First-principles data

We ran r2SCAN shifted to the HSE06 gap on Li$_{2}$Th(AsO$_{4}$)$_{2}$ (P2$_{1}$/c) and found that its photon energy at which the direct absorption coefficient reaches 1 μm⁻¹ is 6.46 eV, its calculated absorption onset relative to the band gap is 0.21 eV, its photon energy at which the direct absorption coefficient reaches 10 μm⁻¹ is 6.90 eV, its α at 589 nm (direct transitions only) is 0.00 per μm and its ideal solar cell efficiency for a 0.5 μm thick absorber with direct absorption only is 0.0 %.

When K$_{4}$CdV$_{5}$O$_{15}$Cl (P4) is calculated with r2SCAN shifted to the HSE06 gap, the photon energy at which the direct absorption coefficient reaches 1 μm⁻¹ is 3.62 eV, the calculated absorption onset relative to the band gap is 0.08 eV, the photon energy at which the direct absorption coefficient reaches 10 μm⁻¹ is 4.05 eV, the α at 589 nm (direct transitions only) is 0.00 per μm and the ideal solar cell efficiency for a 0.5 μm thick absorber with direct absorption only is 0.8 %.

We ran r2SCAN shifted to the HSE06 gap on BaSrH2Cl2 (P4mm) and found that its photon energy at which the direct absorption coefficient reaches 1 μm⁻¹ is 5.03 eV, its calculated absorption onset relative to the band gap is 0.16 eV, its photon energy at which the direct absorption coefficient reaches 10 μm⁻¹ is 5.94 eV, its α at 589 nm (direct transitions only) is 0.00 per μm and its ideal solar cell efficiency for a 0.5 μm thick absorber with direct absorption only is 0.0 %.

When Al2S2IBr (Cm) is calculated with r2SCAN+rVV10 shifted to the HSE06 gap, the photon energy at which the direct absorption coefficient reaches 1 μm⁻¹ is 4.33 eV, the calculated absorption onset relative to the band gap is 1.58 eV, the photon energy at which the direct absorption coefficient reaches 10 μm⁻¹ is 5.37 eV, the α at 589 nm (direct transitions only) is 0.00 per μm and the ideal solar cell efficiency for a 0.5 μm thick absorber with direct absorption only is 0.7 %.